DFT results

SnGe3SeTe3 in R3m, No. 160 by DFT-PBEsol → formation energy -0.16 eV/atom
AgAuSn in I4mm, No. 107 by r²SCAN+rVV10 (remark: doubtful: it includes the strain energy of another functional's geometry) → formation energy -0.04 eV/atom
Sn5SSeTe3 in Cm, No. 8 by DFT-PBEsol → formation energy -0.35 eV/atom
SrMgO2 in P3121 by DFT (LDA) (remark: doubtful: it includes the strain energy of another functional's geometry) → formation energy -2.97 eV/atom
Al3PAsSb in C2221, No. 20 by PET-OMat-S+D3(BJ) (machine-learned potential) → formation energy -0.32 eV/atom
SrAu2SiS3Se in P1 by DFT-HSE06 → formation energy -0.88 eV/atom
In2Ga3P2As3 in R3m, No. 160 by r²SCAN+D3(BJ) (remark: doubtful: it includes the strain energy of another functional's geometry) → formation energy -0.39 eV/atom
La2CoNiSe6 in R-3 by r²SCAN+rVV10 → formation energy -1.20 eV/atom
Rh4CuAl5 in P4/mmm, No. 123 by mBEEF (remark: doubtful: it includes the strain energy of another functional's geometry) → formation energy -1.11 eV/atom
PdRuGe in P63/mmc, No. 194 by PET-OMat-S (machine-learned potential) → formation energy -0.16 eV/atom
Na2CdZrO4 in I-4, No. 82 by DFT-PBEsol → formation energy -2.08 eV/atom
Al8CoPtNi2 in C2/m, No. 12 by r²SCAN-L → formation energy -0.42 eV/atom
CsBaSrO6I in R3, No. 146 by SevenNet-0 (machine-learned potential) → formation energy -1.72 eV/atom
CdSiP2 in I-42d by SCAN+rVV10 → formation energy -0.26 eV/atom; vs measured: formation enthalpy -108.8 kJ/mol
TiVGe in Ima2, No. 46 by rev-vdW-DF2 (remark: doubtful: it includes the strain energy of another functional's geometry) → formation energy -0.30 eV/atom
SrGa2Si2 in P-3m1, No. 164 by DFT-r2SCAN → formation energy -0.28 eV/atom
Hf2PdCu in P4/mmm, No. 123 by WC → formation energy -0.38 eV/atom
MgCd2ZnO4 in Pm by DFT-PBEsol → formation energy -1.53 eV/atom
GaAl2B2N5 in Imm2, No. 44 by DFT-PBEsol → formation energy -0.96 eV/atom
In3GaPSb3 in Pm, No. 6 by DFT-r2SCAN → formation energy -0.22 eV/atom
MoNbCSn in P-3m1, No. 164 by PET-MAD-S 1.6 (machine-learned potential) → formation energy -0.27 eV/atom
WNb2Si2 in P4/mbm by DFT-r2SCAN → formation energy -0.53 eV/atom
Nb3CoAl3Ga2 in P-62m by DFT-HSE06 → formation energy -0.38 eV/atom
HfSnS2Te2 in P3m1 by r²SCAN+D3(BJ) → formation energy -0.84 eV/atom
Al3B2As5 in Imm2, No. 44 by r²SCAN+rVV10 → formation energy -0.24 eV/atom
Hf3Ru3BP2 in P-62m, No. 189 by TM (remark: doubtful: it includes the strain energy of another functional's geometry) → formation energy -1.07 eV/atom
V6CN5 in Amm2, No. 38 by N12 → formation energy -0.80 eV/atom
Nb3Rh in P4/mmm, No. 123 by DFT-PBEsol → formation energy -0.23 eV/atom
CaInCl3 in Cmcm by DFT-r2SCAN → formation energy -2.04 eV/atom
Zn2Sn in Fm-3m, No. 225 by RPA@r²SCAN → formation energy 0.10 eV/atom
In2AlSb3 in Cm, No. 8 by DFT (LDA) (remark: doubtful: it includes the strain energy of another functional's geometry) → formation energy 0.00 eV/atom
In2SeCl4 in I4/mmm, No. 139 by MACE-MPA-0 (machine-learned potential) → formation energy -0.70 eV/atom